DFT results

amorphous InGaZnO4 quenched at 270 K/ps, In atom (with a share of the trapped electrons; neighbours O at 2.10, 2.11, 2.12 and 2.51 Å; nearest metal Ga at 2.76 Å; 1.8 Å from the defect) at an O vacancy (charge 0; the missing O was bonded to 1 In, 1 Ga and 2 Zn; nearest metals Ga at 1.7 Å, In at 1.8 Å, Zn at 2.5 Å, Zn at 2.6 Å and Ga at 3.4 Å) / r²SCAN (remark: a learned potential made the glass) / defect-induced increase in the s-electron population of the atom's sphere: 0.07
non-crystalline Ga2O3, Ga atom (with a share of the trapped electrons; neighbours O at 1.95, 1.95, 2.04 and 2.05 Å; nearest metal Ga at 2.42 Å; 2.61 Å from the defect) at interstitial H (charge -1; as a hydroxyl; nearest metals Ga at 2.6 Å, Ga at 2.6 Å, Ga at 2.8 Å, Ga at 2.9 Å and Ga at 3.1 Å) / r²SCAN (remark: a learned potential made the glass; metals trap two of the electrons, and in HSE06 such forms are almost never as stable as charge +1; includes a lasting rearrangement of the glass) / defect-induced increase in the s-electron population of the atom's sphere: 0.10